- La7Sn3C2 (lanthanum tin carbide) (Cmmm): r²SCAN resistivity times mean free path along worst axis 41.5 ×10⁻¹⁶ Ω m²
- Ba3Ag4Sn2 (C2/m): r²SCAN resistivity times mean free path along worst axis 190 ×10⁻¹⁶ Ω m²
- intermetallic Mg2MoPd9 (P4/mmm): r²SCAN resistivity times mean free path along worst axis 29.1 ×10⁻¹⁶ Ω m²
- Zr5PdSb3 (zirconium palladium antimonide) (P6_3/mcm): r²SCAN resistivity times mean free path along worst axis 45.0 ×10⁻¹⁶ Ω m²